DFT results

When an AuAlS₂(110) slab (P2/c) (15.7 Å film) is calculated with r2SCAN+D4, the ionization potential (IP) is 6.4 eV. We ran optPBE-vdW on a slab cut parallel to the (110) plane of MnAl₄ (about 9 Å thick ({210} on the underlying cubic axes), with Tl for the outermost Al) and found that its E_vac − EF is 4.2 eV. When Zr₂IrPtCu₂Al₂ (P4̄m2) is calculated with HISS, the electronic density of states near the Fermi level (within about 0.4 eV) is 0.391 states/eV per atom. We ran PBEsol on a Sn₅Se₄(010) slab (P2₁/c) (11.4 Å film) and found that its average nearest-neighbor distance is 2.686 Å, its film thickness (nucleus to nucleus) is 9.907 Å and its shortest interatomic distance d_min is 2.628 Å. When an atomically thin sheet of ordered PtS₁.₂₅Te₀.₇₅ (Pm) (1 layer) is calculated with r2SCAN+D3(BJ)-ATM+SOC (remark: doubtful), the ionization potential (IP) is 5.0 eV. When Mo substituting for Ga in hexagonal InGaO3 (P63/mmc) (1 in 6) is calculated with r2SCAN (remark: doubtful: the moment doesn't fit the electron count, so bands are partly filled on this k-mesh), the calculated maximum gap around the Fermi energy is 2.275 eV and the calculated gap between the highest occupied and lowest unoccupied levels is 0.000 eV. In the lab, undoped InGaO3 (β-Ga2O3 type, C2/m) shows a band gap of 3.3 eV (approximate). When MnPd5 (C2/m) is calculated with PBEsol (remark: not the ground state), the formation energy from the elements is -0.1 eV/atom. When an atomically thin sheet of Cu₂TeCl₆ (R3̄) (2 layers) is calculated with rev-vdW-DF2, the ionization potential (IP) is 6.2 eV. We ran SevenNet-l3i5 (machine-learned potential) on a neutral missing cobalt atom (V(Co)) (10-fold site) in Y₄Co₄Ga (C2/m) (27-atom cell, from the pure elements) and found that its E_f is 0.7 eV. When niobium at the titanium position (Nb(Ti)) in ordered Hf₀.₅Ti₀.₅VGe (I4mm) (1 in 5) is calculated with HSE06, the electronic density of states near the Fermi level (within about 0.4 eV) is 0.375 states/eV per atom. We ran r2SCAN on a neutral fluorine interstitial (Fᵢ) in wurtzite-stannite Cu₂MnGeSe₄ (32-atom cell) and found that its total magnetic moment per cell is 19 μB and its largest atomic spin magnetic moment is 4.380 μB. We ran MS0 on nitrogen at the carbon position (N(C)) in YAlCO (R3̄m) (1 in 8) (remark: doubtful: it includes the strain energy of another functional's geometry) and found that its substitution energy E_sub is -1.7 eV. We ran r2SCAN on an ordered GaP₀.₂Sb₀.₈(100) slab (Imm2) (8.5 Å film) and found that its ionization potential (IP) is 4.9 eV. We ran HSEsol on Ag₇AuCuSn₂ (Cm) and found that its calculated band gap is 0.0 eV. When a BaNi₂Si(100) slab (Pmmn) (10.0 Å film) is calculated with TM (remark: doubtful: it includes the strain energy of another functional's geometry), the surface energy per unit area is 1.4 J/m2. We ran PBEsol on an Ag₅Se₄(101) slab (I4/m) (11.8 Å film) (remark: doubtful: the cells may differ in a second way, such as a distortion that only some of them made, so their differences needn't come from the stated change) and found that its surface energy per unit area is 0.1 J/m2.